Relaxed structures from a DFT study of randomly placed Nb atoms on Sc sites in Al3Sc (Pm-3m); 5.8 per 100 lattice sites, or 23% of the Sc sites

They can include metastable forms, forms that only their symmetry keeps from distorting, and reference structures, such as a clean host or a free molecule. Many lattices were held, and may come from another functional. Learned potentials proposed many of the starting structures, and made any amorphous part.

A periodic cell (156 Al, 12 Nb and 40 Sc atoms), relaxed in PBEsol with the lattice free:
208
Lattice="-0.0025 8.0959 -12.1401 0.0025 12.142 8.0922 16.1731 0.0007 0.0039" pbc="T T T"
Nb 4.038 8.106 -12.126
Al 2.037 8.1 -10.121
Al 6.052 8.108 -10.128
Al 10.099 8.104 -10.116
Al 14.152 8.099 -10.117
Al 0.013 10.13 -10.115
Al 4.053 10.113 -10.132
Al 8.069 10.133 -10.139
Al 12.122 10.122 -10.116
Al 2.029 6.073 -8.089
Al 6.061 6.071 -8.06
Al 10.097 6.069 -8.066
Al 14.153 6.066 -8.087
Sc 0.014 8.101 -8.089
Sc 4.054 8.1 -8.073
Sc 8.069 8.096 -8.09
Sc 12.12 8.097 -8.082
Al 2.025 10.138 -8.09
Al 6.062 10.12 -8.092
Al 10.091 10.122 -8.094
Al 14.164 10.131 -8.091
Nb 0.006 12.142 -8.119
Sc 4.057 12.135 -8.114
Sc 8.063 12.145 -8.094
Sc 12.122 12.142 -8.098
Al 2.034 14.164 -8.093
Al 2.036 4.045 -6.063
Al 0.01 6.075 -6.065
Al 12.108 6.07 -6.058
Al 2.031 8.11 -6.06
Al 14.161 8.106 -6.057
Al 0.019 10.141 -6.079
Al 4.044 10.142 -6.051
Al 8.071 10.105 -6.051
Al 12.128 10.122 -6.065
Al 6.041 12.142 -6.055
Al 10.1 12.133 -6.068
Al 14.167 12.145 -6.077
Al 2.035 12.16 -6.084
Al 0.031 14.15 -6.097
Al 4.024 14.155 -6.086
Al 8.063 14.169 -6.071
Al 12.141 14.162 -6.07
Al 2.045 16.173 -6.101
Al 6.035 16.188 -6.093
Al 10.102 16.203 -6.075
Al 14.164 16.192 -6.075
Al 10.087 4.038 -6.044
Al 6.058 4.062 -6.032
Al 4.065 6.061 -6.047
Al 8.069 6.071 -6.029
Al 6.076 8.082 -6.04
Al 10.088 8.085 -6.05
Sc 0.009 4.035 -4.051
Nb 4.02 4.037 -4.066
Al 2.043 14.14 -4.07
Al 6.04 14.15 -4.058
Sc 0.016 16.174 -4.057
Sc 4.033 16.181 -4.052
Sc 8.07 16.192 -4.053
Al 2.04 18.224 -4.059
Al 6.041 18.231 -4.057
Al 10.102 18.213 -4.054
Al 14.161 18.211 -4.055
Nb 8.071 4.037 -4.033
Sc 12.119 4.041 -4.048
Al 2.043 6.063 -4.033
Al 6.073 6.057 -4.017
Al 10.072 6.074 -4.03
Al 14.155 6.075 -4.039
Sc 0.022 8.114 -4.03
Sc 4.042 8.099 -4.037
Nb 8.098 8.116 -4.042
Sc 12.13 8.104 -4.03
Al 2.048 10.146 -4.029
Al 6.058 10.112 -4.028
Al 10.095 10.109 -4.036
Al 14.162 10.126 -4.028
Sc 0.014 12.145 -4.043
Nb 4.05 12.143 -4.046
Sc 8.076 12.139 -4.038
Sc 12.133 12.138 -4.038
Al 10.104 14.167 -4.033
Al 14.159 14.161 -4.033
Sc 12.138 16.183 -4.044
Al 0.016 2.02 -2.028
Al 4.066 2.038 -2.018
Al 12.111 2.02 -2.038
Al 8.062 2.053 -2.02
Al 2.048 4.05 -2.036
Al 14.155 4.044 -2.026
Al 6.062 4.063 -2.026
Al 10.072 4.056 -2.028
Al 0.021 6.075 -2.022
Al 4.082 6.067 -2.026
Al 8.058 6.064 -2.032
Al 12.1 6.071 -2.022
Al 2.048 8.11 -2.001
Al 6.065 8.071 -2.027
Al 10.086 8.077 -2.027
Al 14.161 8.118 -2.011
Al 0.023 10.14 -1.997
Al 4.046 10.117 -2.017
Al 8.064 10.099 -2.032
Al 12.134 10.132 -2.004
Al 2.033 12.127 -2.014
Al 6.041 12.115 -2.033
Al 10.107 12.139 -2.008
Al 14.159 12.146 -1.986
Al 0.005 14.147 -2.01
Al 4.032 14.148 -2.035
Al 8.082 14.166 -2.018
Al 12.137 14.152 -2.002
Al 2.026 16.18 -2.027
Al 6.058 16.191 -2.017
Al 10.103 16.18 -2.016
Al 14.157 16.168 -2.017
Al 0.01 18.207 -2.026
Al 4.042 18.227 -2.028
Al 8.074 18.213 -2.023
Al 12.132 18.212 -2.016
Sc 12.124 0.011 -0.006
Al 2.048 2.019 -0.006
Al 6.057 2.039 -0.024
Al 10.091 2.039 -0.018
Al 14.157 2.029 -0.001
Sc 0.019 4.049 -0.006
Nb 8.096 4.046 0.009
Sc 12.125 4.048 -0.008
Sc 4.045 4.061 0.006
Al 2.041 6.081 0
Al 6.066 6.071 -0.035
Al 10.087 6.061 -0.025
Al 14.157 6.076 0.009
Sc 0.011 8.102 0.006
Nb 4.041 8.074 0.008
Sc 8.083 8.102 -0.005
Sc 12.123 8.098 0
Al 2.04 10.115 -0.004
Al 6.044 10.098 -0.018
Al 10.106 10.129 0.01
Al 14.155 10.157 0.016
Nb 0.033 12.144 0.015
Sc 4.05 12.143 0.008
Sc 8.072 12.134 0.005
Nb 12.092 12.141 0.001
Al 14.152 14.126 0.017
Al 2.021 14.151 -0.003
Al 6.063 14.163 0.016
Al 10.104 14.153 0.024
Sc 0.006 16.176 0.004
Sc 4.047 16.19 0.002
Sc 8.08 16.185 0.017
Sc 12.122 16.18 0.022
Al 2.026 4.06 2.03
Al 6.074 4.058 1.997
Al 10.088 4.05 2.005
Al 14.169 4.05 2.029
Al 0.022 6.065 2.032
Al 4.049 6.089 2.016
Al 8.067 6.066 2
Al 12.126 6.073 2.016
Al 2.047 8.092 2.019
Al 6.046 8.085 2.005
Al 10.106 8.11 2.02
Al 14.152 8.125 2.019
Al 0.004 10.141 2.008
Al 4.041 10.092 2.012
Al 8.08 10.124 2.026
Al 12.136 10.155 2.027
Al 2.028 12.127 2.013
Al 6.062 12.14 2.026
Al 10.116 12.149 2.042
Al 14.143 12.141 2.012
Al 12.125 14.131 2.039
Al 16.164 14.14 2.019
Al 4.052 14.177 2.034
Al 8.09 14.17 2.048
Al 14.148 16.157 2.032
Al 6.049 6.078 4.034
Al 10.101 6.073 4.031
Al 14.169 6.064 4.045
Sc 0.009 8.112 4.034
Nb 4.052 8.094 4.014
Sc 8.074 8.099 4.039
Sc 12.136 8.1 4.036
Al 2.049 10.109 4.039
Al 6.044 10.111 4.042
Al 10.11 10.135 4.039
Al 14.147 10.144 4.026
Sc 0.026 12.138 4.043
Sc 4.048 12.148 4.039
Al 14.143 14.142 4.028
Sc 8.061 12.145 4.056
Nb 12.119 12.151 4.069
Al 2.047 14.171 4.051
Al 6.048 14.196 4.072
Al 10.094 14.164 4.051
Al 0.02 10.119 6.064
Al 4.04 10.119 6.062
Al 8.068 10.121 6.064
Al 12.136 10.13 6.056
Al 2.052 12.144 6.08
Al 14.152 12.138 6.056
Al 6.037 12.169 6.08
Al 10.105 12.159 6.053
Sc 0.017 12.143 8.084
Sc 8.078 12.147 8.075

A periodic cell (156 Al, 12 Nb and 40 Sc atoms), relaxed in PBEsol with the lattice free:
208
Lattice="-12.1381 -8.093 -4.037 -8.0952 4.036 12.1416 -4.0363 12.1358 -8.0962" pbc="T T T"
Al -14.144 4.059 -10.124
Al -12.139 6.057 -10.124
Al -14.155 2.018 -8.089
Sc -16.169 4.046 -8.089
Sc -12.139 4.058 -8.079
Al -14.162 6.079 -8.097
Al -10.098 6.054 -8.08
Sc -12.132 8.076 -8.094
Sc -8.078 8.066 -8.085
Al -6.062 10.106 -8.104
Al -10.11 0.012 -6.067
Al -16.18 2.003 -6.052
Al -12.124 2.019 -6.067
Al -8.067 2.064 -6.063
Al -18.197 4.039 -6.061
Al -10.086 4.048 -6.059
Al -14.155 4.052 -6.064
Al -8.069 6.026 -6.058
Al -16.167 6.088 -6.078
Al -12.123 6.076 -6.052
Al -6.057 8.031 -6.07
Al -14.167 8.111 -6.069
Al -10.113 8.067 -6.058
Al -8.095 10.101 -6.068
Al -4.03 10.106 -6.073
Al -6.057 12.155 -6.074
Al -12.154 -2.039 -6.041
Al -14.17 -0.033 -6.046
Al -6.07 2.061 -4.063
Al -6.056 6.022 -4.059
Al -14.145 6.083 -4.057
Al -10.107 6.058 -4.055
Nb -12.126 8.08 -4.062
Sc -4.04 8.071 -4.053
Nb -12.133 -4.054 -4.049
Al -14.147 -2.031 -4.03
Al -10.127 -2.037 -4.022
Nb -16.185 -0.021 -4.038
Sc -12.125 0.001 -4.043
Sc -8.094 0.002 -4.042
Al -18.19 2.001 -4.039
Al -14.168 2 -4.031
Al -10.103 2.026 -4.046
Sc -12.137 4.031 -4.046
Nb -8.105 4.039 -4.011
Nb -4.028 4.042 -4.024
Sc -16.173 4.05 -4.038
Al -2.037 6.048 -4.031
Al -18.196 6.069 -4.039
Sc -16.178 8.094 -4.037
Sc -8.074 8.072 -4.044
Al -10.123 10.091 -4.043
Al -6.057 10.104 -4.038
Sc -8.083 12.131 -4.045
Al -12.133 -6.047 -2.026
Al -14.131 -4.03 -2.026
Al -10.142 -4.045 -2.024
Al -16.147 -2.017 -2.028
Al -12.138 -2.033 -2.012
Al -8.125 -2.029 -2.015
Al -18.191 -0.012 -2.029
Al -14.14 -0.027 -2.02
Al -10.126 -0.023 -2.006
Al -6.072 0.022 -2.023
Al -16.168 1.996 -2.027
Al -12.139 2.002 -2.012
Al -8.087 2.025 -2.028
Al -4.047 2.041 -2.037
Al -18.196 4.038 -2.012
Al -14.154 4.026 -2.019
Al -10.108 4.04 -2.033
Al -6.062 4.047 -2.044
Al -2.024 4.058 -2.014
Al -20.231 6.072 -2.008
Al -16.179 6.072 -2.015
Al -12.123 6.073 -2.04
Al -8.081 6.054 -2.034
Al -4.037 6.055 -2.022
Al -18.205 8.092 -2.008
Al -14.136 8.109 -2.04
Al -10.128 8.087 -2.043
Al -6.051 8.066 -2.017
Al -16.16 10.119 -2.034
Al -12.139 10.113 -2.03
Al -8.096 10.103 -2.025
Al -10.125 12.124 -2.011
Al -14.149 -6.058 -0.002
Nb -12.141 -4.062 -0.018
Sc -16.17 -4.039 0.003
Al -14.116 -2.02 -0.002
Al -10.148 -2.04 0.013
Al -6.074 -2.035 0.016
Sc -16.163 -0.014 0.008
Nb -12.116 0.004 0.008
Sc -8.105 -0.012 0.005
Sc -4.044 0.007 -0.004
Al -18.196 2.013 0
Al -14.139 2 0.006
Al -10.125 2.006 0.006
Al -6.07 2.022 -0.021
Al -2.01 2.04 0
Sc -20.232 4.03 0.008
Sc -16.169 4.042 0.011
Sc -12.137 4.041 0.001
Sc -8.097 4.041 -0.005
Sc -4.041 4.047 0.002
Al -22.244 6.065 0.003
Al -18.209 6.085 0.023
Al -14.152 6.065 0.015
Al -10.118 6.062 -0.012
Al -6.057 6.072 -0.017
Nb -20.236 8.09 -0.005
Sc -16.155 8.1 -0.004
Sc -12.137 8.086 -0.003
Sc -8.103 8.08 -0.012
Al -18.208 10.089 0.012
Al -14.132 10.121 -0.004
Al -10.129 10.117 -0.003
Nb -12.127 12.132 0.024
Sc -8.084 12.129 -0.001
Al -10.116 14.149 0.003
Al -14.14 -4.026 2.013
Al -16.145 -2.027 2.029
Al -12.128 -2.023 2.022
Al -8.124 -2.048 2.035
Al -18.2 -0.005 2.034
Al -14.123 -0.014 2.033
Al -10.148 -0.026 2.035
Al -6.075 -0.021 2.023
Al -20.245 2.013 2.035
Al -16.155 2.013 2.034
Al -12.137 1.993 2.033
Al -8.118 2.016 2.025
Al -4.025 2.027 2.023
Al -22.251 4.024 2.035
Al -14.155 4.036 2.032
Al -10.123 4.023 2.026
Al -18.203 4.066 2.035
Al -6.069 4.054 2.022
Al -20.213 6.077 2.022
Al -16.186 6.087 2.039
Al -12.146 6.069 2.034
Al -8.091 6.063 2.016
Al -18.202 8.077 2.027
Al -14.149 8.088 2.049
Al -10.127 8.096 2.028
Al -16.171 10.089 2.038
Al -12.139 10.101 2.029
Al -8.091 10.103 2.017
Al -18.201 12.107 2.032
Al -14.143 12.107 2.022
Al -10.121 12.128 2.016
Al -12.127 14.141 2.017
Al -14.145 -2.018 4.042
Al -10.123 -2.025 4.036
Sc -8.1 -0.008 4.039
Al -14.149 2.008 4.048
Al -18.195 6.083 4.046
Al -6.062 6.065 4.032
Nb -16.188 8.098 4.038
Nb -12.121 8.079 4.021
Sc -8.094 8.086 4.042
Al -10.127 10.091 4.045
Sc -16.177 -4.042 4.05
Al -18.208 -2.027 4.078
Sc -20.237 -0.009 4.063
Sc -16.179 -0.013 4.06
Nb -12.153 -0.005 4.074
Al -18.205 2.015 4.065
Al -10.136 2 4.055
Al -6.072 2.017 4.062
Sc -20.235 4.031 4.062
Sc -16.174 4.048 4.057
Sc -12.144 4.046 4.062
Sc -8.107 4.036 4.05
Al -14.158 6.1 4.075
Al -10.13 6.071 4.057
Al -14.15 10.064 4.068
Sc -12.136 12.119 4.055
Al -18.205 -4.049 6.089
Al -20.234 -2.014 6.099
Al -16.194 -2.04 6.092
Al -18.219 -0.015 6.098
Al -14.153 -0.016 6.074
Al -10.111 -0.014 6.072
Al -16.182 2.019 6.081
Al -12.129 1.999 6.068
Al -8.103 1.999 6.088
Al -4.049 2.023 6.069
Al -10.122 4.036 6.077
Al -6.07 4.028 6.069
Al -14.164 4.084 6.079
Al -12.164 6.105 6.074
Al -8.114 6.063 6.07
Al -14.156 8.079 6.077
Al -10.147 8.083 6.07
Al -12.156 10.06 6.069
Al -18.216 -2.027 8.11
Sc -16.184 -0.011 8.109
Sc -12.139 -0.027 8.103
Al -14.164 2.014 8.094
Al -10.109 1.998 8.088
Sc -12.141 4.042 8.088
Sc -8.103 4.052 8.101
Al -10.132 6.075 8.099
Al -12.131 2.007 10.122
Al -10.121 4.043 10.115
Sc -8.1 4.035 12.136

A periodic cell (156 Al, 12 Nb and 40 Sc atoms), relaxed in PBEsol with the lattice free:
208
Lattice="-4.0481 12.1572 -0.0005 0.0008 0.001 -16.1854 -16.1964 -4.0537 0.0011" pbc="T T T"
Nb -12.145 0.027 -16.18
Sc -4.05 0.006 -16.175
Al -14.17 2.018 -16.18
Al -10.132 2.021 -16.176
Nb -16.179 4.022 -16.175
Sc -12.159 4.051 -16.181
Sc -4.039 4.061 -16.183
Al -10.11 6.062 -16.162
Al -6.095 6.062 -16.165
Nb -16.2 8.115 -16.152
Sc -4.046 8.102 -16.183
Al -10.133 10.131 -16.183
Al -6.063 10.136 -16.183
Al -16.16 -2.009 -14.162
Al -12.155 -2 -14.182
Al -8.126 -2.026 -14.173
Al -14.157 0.004 -14.159
Al -10.151 0.01 -14.173
Al -6.083 0.011 -14.166
Al -2.014 0.002 -14.165
Al -16.171 2.01 -14.169
Al -12.149 2.01 -14.174
Al -8.118 2.043 -14.172
Al -4.056 2.037 -14.166
Al -18.196 4.045 -14.183
Al -14.18 4.026 -14.182
Al -10.1 4.047 -14.171
Al -6.108 4.059 -14.171
Al -2 4.06 -14.163
Al -16.193 6.077 -14.195
Al -12.132 6.074 -14.17
Al -8.103 6.062 -14.152
Al -4.066 6.076 -14.169
Al -18.2 8.128 -14.177
Al -14.19 8.121 -14.181
Al -10.105 8.079 -14.155
Al -6.091 8.085 -14.154
Al -8.096 10.121 -14.152
Al -4.033 10.129 -14.17
Al -14.16 -1.988 -12.163
Al -10.142 -2.01 -12.167
Nb -12.136 0.019 -12.162
Sc -8.108 0.001 -12.158
Al -18.202 2.009 -12.154
Al -14.176 1.994 -12.166
Al -10.127 2.034 -12.166
Al -6.089 2.043 -12.155
Sc -16.186 4.045 -12.155
Sc -12.155 4.049 -12.167
Sc -4.051 4.061 -12.152
Al -18.211 6.076 -12.165
Al -14.17 6.075 -12.167
Al -10.093 6.076 -12.155
Al -6.111 6.076 -12.155
Sc -20.227 8.106 -12.157
Sc -16.197 8.109 -12.155
Sc -12.159 8.102 -12.163
Sc -4.036 8.092 -12.16
Nb -16.202 -0.007 -12.144
Sc -4.051 0.013 -12.146
Al -2.007 2.042 -12.144
Nb -8.106 4.034 -12.146
Nb -8.096 8.128 -12.132
Al -10.12 10.122 -12.144
Al -6.076 10.119 -12.143
Al -8.104 6.078 -10.151
Al -16.181 -2.014 -10.13
Al -12.155 -2.007 -10.14
Al -8.104 -2.024 -10.126
Al -14.167 0 -10.148
Al -10.139 0.015 -10.143
Al -6.081 0 -10.126
Al -2.015 0.004 -10.126
Al -16.184 2.007 -10.13
Al -12.148 2.019 -10.146
Al -8.116 2.031 -10.139
Al -4.042 2.035 -10.124
Al -18.213 4.039 -10.124
Al -14.168 4.032 -10.13
Al -2.008 4.049 -10.129
Al -10.119 4.053 -10.148
Al -6.088 4.062 -10.137
Al -16.192 6.079 -10.125
Al -12.125 6.077 -10.134
Al -4.058 6.079 -10.127
Al -18.212 8.126 -10.126
Al -14.176 8.116 -10.127
Al -10.116 8.095 -10.135
Al -6.083 8.099 -10.136
Al -8.097 10.125 -10.132
Al -4.053 10.129 -10.126
Sc -16.181 -4.047 -8.086
Al -14.167 -2.02 -8.095
Al -10.126 -2.019 -8.084
Sc -16.183 -0.001 -8.073
Sc -12.149 0.006 -8.093
Sc -8.109 0 -8.096
Sc -4.048 0.002 -8.105
Al -18.215 2.019 -8.086
Al -14.167 2.023 -8.092
Al -10.129 2.025 -8.107
Al -6.076 2.023 -8.09
Al -2.017 2.03 -8.089
Sc -16.185 4.041 -8.09
Sc -12.152 4.045 -8.099
Sc -8.106 4.045 -8.1
Sc -4.048 4.054 -8.098
Al -18.213 6.078 -8.073
Al -14.172 6.076 -8.071
Al -10.128 6.077 -8.116
Al -6.075 6.079 -8.113
Sc -16.197 8.116 -8.092
Sc -12.156 8.109 -8.089
Sc -8.099 8.109 -8.09
Sc -4.045 8.105 -8.092
Al -10.128 10.136 -8.09
Al -6.068 10.136 -8.095
Al -16.18 -2.028 -6.052
Al -8.113 -2.023 -6.056
Al -8.1 2.018 -6.063
Al -4.047 2.018 -6.052
Al -10.134 4.044 -6.063
Al -6.076 4.04 -6.064
Al -2.015 4.05 -6.055
Al -12.175 6.077 -6.055
Al -8.105 6.074 -6.066
Al -4.035 6.081 -6.063
Al -18.201 8.102 -6.052
Al -10.131 8.116 -6.059
Al -6.071 8.117 -6.061
Al -8.1 10.147 -6.051
Al -4.031 10.133 -6.058
Al -12.144 -2.02 -6.038
Al -14.153 0.004 -6.041
Al -10.139 -0.006 -6.049
Al -6.07 0.001 -6.048
Al -2.027 0.004 -6.049
Al -16.183 2.03 -6.044
Al -12.158 2.021 -6.047
Al -18.201 4.056 -6.048
Al -14.18 4.054 -6.043
Al -16.19 6.075 -6.037
Al -14.187 8.102 -6.049
Nb -16.196 8.107 -4.072
Al -14.126 -2.03 -4.013
Al -10.167 -2.027 -4.01
Sc -16.18 -0.007 -4.026
Nb -12.147 0.022 -4.029
Sc -8.122 -0.005 -4.024
Nb -4.054 0.003 -4.028
Al -18.201 2.035 -4.029
Al -14.168 2.028 -4.022
Al -10.142 2.015 -4.021
Al -6.068 2.011 -4.036
Al -2.023 2.015 -4.04
Nb -16.187 4.029 -4.043
Sc -8.108 4.037 -4.032
Sc -12.158 4.054 -4.019
Sc -4.041 4.06 -4.031
Al -18.173 6.076 -4.014
Al -14.212 6.078 -4.015
Al -10.138 6.075 -4.03
Al -6.072 6.079 -4.034
Sc -20.21 8.104 -4.029
Sc -12.167 8.107 -4.024
Sc -8.102 8.1 -4.035
Sc -4.04 8.115 -4.029
Al -10.124 10.144 -4.041
Al -6.074 10.148 -4.041
Al -16.146 -2.03 -2.019
Al -12.145 -2.032 -2.013
Al -8.153 -2.033 -2.011
Al -14.134 -0.005 -2.016
Al -10.162 -0.02 -2.005
Al -6.076 0.007 -2.022
Al -2.021 0.003 -2.027
Al -16.174 2.044 -2.02
Al -12.16 2.009 -2.008
Al -8.116 2.018 -2.007
Al -4.053 2.021 -2.025
Al -10.128 4.034 -2.004
Al -6.082 4.04 -2.009
Al -18.177 4.071 -2.015
Al -14.205 4.06 -2.014
Al -2.011 4.062 -2.019
Al -16.193 6.082 -2.012
Al -12.198 6.078 -2.012
Al -8.104 6.059 -2.005
Al -4.03 6.084 -2.017
Al -18.161 8.102 -2.016
Al -14.229 8.102 -2.015
Al -10.136 8.103 -2.016
Al -6.068 8.106 -2.016
Al -8.099 10.147 -2.027
Al -3.995 10.133 -2.014
Sc -16.171 -4.049 -0.002
Al -14.128 -2.016 -0.005
Al -10.165 -2.025 -0.011
Sc -16.176 -0.007 -0.017
Sc -8.112 -0.01 0.001
Al -18.198 2.03 -0.002
Al -6.086 2.031 0.001
Al -2.011 2.03 -0.001
Nb -8.109 4.02 -0.023
Al -18.175 6.077 -0.024
Al -14.21 6.076 -0.025
Sc -12.159 8.098 0.001
Sc -8.1 8.111 -0.007
